DFT results

| Formula | Space group | Theory | Remark | Calculated difference between the lowest direct and fundamental band gaps (E_dir − E_g) in DD-RSH-CAM [eV] |
|---|---|---|---|---|
| Cs2NbSbO6 | P21/m | DD-RSH-CAM with spin-orbit coupling | - | 0.13 |
| In(SH)S | Pmn21 | DD-RSH-CAM with spin-orbit coupling | - | 0.06 |
| cubic Ba3 Cl3 Sb1 | Pm-3m | DD-RSH-CAM with spin-orbit coupling | - | 0.00 |
| orthorhombic Cd1 Na2 P2 Zn1 | Pmmn | DD-RSH-CAM with spin-orbit coupling | - | 0.00 |
| trigonal Ge2 O6 Po1 | P-31m | DD-RSH-CAM with spin-orbit coupling | - | 0.15 |
| hexagonal Cs1 F2 O2 Ta1 | P-62m | DD-RSH-CAM with spin-orbit coupling | - | 0.75 |
| trigonal C2 Mg2 Th1 | P-3m1 | DD-RSH-CAM with spin-orbit coupling | - | 0.00 |
| monoclinic Ag1 Cl5 Li4 | C2/m | DD-RSH-CAM with spin-orbit coupling | - | 0.45 |
| orthorhombic Cs4 K2 O6 | Immm | DD-RSH-CAM with spin-orbit coupling | - | 0.06 |
| rhombohedral Ag1 S2 Sm1 | R-3m | DD-RSH-CAM | 4f levels left out | 0.33 |
| monoclinic Al1 Hg1 S2 | C2/m | DD-RSH-CAM with spin-orbit coupling | - | 0.28 |
| KCaI3 | Cmcm | DD-RSH-CAM with spin-orbit coupling | - | 0.15 |
| tetragonal Cd2 Se4 Sn1 | I-4 | DD-RSH-CAM with spin-orbit coupling | - | 0.00 |
| monoclinic Cl2 I1 In3 | C2/m | DD-RSH-CAM with spin-orbit coupling | - | 0.05 |
| RbSCN | Cm | DD-RSH-CAM with spin-orbit coupling | - | 0.00 |
| wurtzite GaAs | P63mc | DD-RSH-CAM with spin-orbit coupling | - | 0.00 |
| monoclinic Te2O5 (ditellurium pentoxide) | P21 | DD-RSH-CAM with spin-orbit coupling | - | 0.22 |
| trigonal Ca1 Mg5 P4 | P-3m1 | DD-RSH-CAM | - | 0.76 |
| Ba2TiSi2O8 | P4bm | DD-RSH-CAM with spin-orbit coupling | - | 0.05 |
| NaHSe | P21/m | DD-RSH-CAM with spin-orbit coupling | - | 0.00 |
| orthorhombic Ag4 S1 Se1 | Amm2 | DD-RSH-CAM with spin-orbit coupling | - | 0.00 |
| rhombohedral barium titanate | R3m | DD-RSH-CAM with spin-orbit coupling | - | 0.32 |
| Rb2TeI6 | Fm-3m | DD-RSH-CAM with spin-orbit coupling | - | 0.30 |
| chalcopyrite copper gallium diselenide | - | DD-RSH-CAM with spin-orbit coupling | - | 0.00 |
| zinc-blende ZnSe | F-43m | DD-RSH-CAM with spin-orbit coupling | - | 0.00 |
| LiBaAgS2 | P3m1 | DD-RSH-CAM with spin-orbit coupling | - | 0.00 |
| trigonal La4 O15 Sr1 Ti4 | P3c1 | DD-RSH-CAM with spin-orbit coupling | - | 0.07 |
| monoclinic Sn3O4 (tritin tetroxide) | P21/c | DD-RSH-CAM with spin-orbit coupling | - | 0.28 |
| tetragonal Cd1 Ge1 S4 Sn1 | I-4 | DD-RSH-CAM with spin-orbit coupling | - | 0.11 |
| trigonal I3 Rb2 Tl1 | P-3m1 | DD-RSH-CAM with spin-orbit coupling | - | 0.04 |
| trigonal Ag2 Cs3 Li1 Te3 | P3m1 | DD-RSH-CAM with spin-orbit coupling | - | 0.00 |
| orthorhombic Sn1 Sr4 Te5 | Imm2 | DD-RSH-CAM with spin-orbit coupling | - | 0.00 |